SnNi4SiO8 [No. 216] by PBEsol+SOC → maximum site-projected spin moment 1.543 μ_B, maximum absolute m_orb over all atomic sites 0.143 μ_B
CuCrSe2 [R3m] by r²SCAN+rVV10 → maximum site-projected spin moment 3.055 μ_B
cesium hexachlororuthenate(IV) [No. 225] by HSE12s → maximum site-projected spin moment 1.707 μ_B
Cs2MoF5 [P4/mmm], +1.5% biaxial strain in the (001) plane, other dimensions held by PBEsol (remark: not the ground state) → maximum site-projected spin moment 1.871 μ_B, strain energy 1.177 meV/atom, direction-averaged in-plane stress σ_ip (positive for tension) 0.537 GPa